Simulation summary

L11 CoPt [R-3m, No. 166] by PBE => electronic DOS in a window of about ±0.2 eV centered on the Fermi energy 1.093 states/eV per atom, Fermi velocity averaged over the Fermi surface 3.831 10⁵ m/s, spin polarization around the Fermi energy -66.26 %, max. atomic spin moment ms 1.929 Bohr magnetons [experimental value: CoPt (CuAuI type, P4/mmm): ordered moment 1.6 μB (for Co, atomically ordered)]
ordered Sn0.2Ge0.4Si0.4 [R3m, No. 160], (0001) biaxial strain, ε∥ = -3.6%, ε⊥ = 0 by PBE => electronic DOS in a window of about ±0.2 eV centered on the Fermi energy 0.219 states/eV per atom, ΔE vs. the undeformed cell 29.91 meV/atom, mean in-plane normal stress in the tension-positive convention -5.422 GPa
ordered Hf0.5Zr0.5N [Pmma, No. 51], (010) biaxial strain, ε∥ = -3.6%, ε⊥ = 0 by PBE => electronic DOS in a window of about ±0.2 eV centered on the Fermi energy 0.232 states/eV per atom, ΔE vs. the undeformed cell 67.51 meV/atom, mean in-plane normal stress in the tension-positive convention -27.10 GPa
Sr2TiFeO6 [Fm-3m] by PBEsol (remark: doubtful) => electronic DOS in a window of about ±0.2 eV centered on the Fermi energy 0.328 states/eV per atom, spin polarization around the Fermi energy -99.27 %, max. atomic spin moment ms 1.633 Bohr magnetons
GeP2Yb [P3m1, No. 156] by r²SCAN (remark: doubtful: the cell's symmetry or starting geometry may have kept it from a lower structure) => electronic DOS in a window of about ±0.2 eV centered on the Fermi energy 0.291 states/eV per atom, Fermi velocity averaged over the Fermi surface 2.952 10⁵ m/s
S2Ti [P-3m1, No. 164] by GFN1-xTB (tight binding) (remark: doubtful: it relaxed to a cell whose proportions differ from the given one's by over 8%) => electronic DOS in a window of about ±0.2 eV centered on the Fermi energy 0.361 states/eV per atom, Fermi velocity averaged over the Fermi surface 0.994 10⁵ m/s
Hg3Ni4Sn3 [P2/m, No. 10], -1.5% biaxial strain parallel to (001) by PBE => electronic DOS in a window of about ±0.2 eV centered on the Fermi energy 0.493 states/eV per atom, ΔE vs. the undeformed cell 3.324 meV/atom, mean in-plane normal stress in the tension-positive convention -1.821 GPa
Co6Pd [C2/m, No. 12], -3% biaxial strain parallel to (100) by WC => electronic DOS in a window of about ±0.2 eV centered on the Fermi energy 1.044 states/eV per atom, spin polarization around the Fermi energy -69.04 %, max. atomic spin moment ms 1.670 Bohr magnetons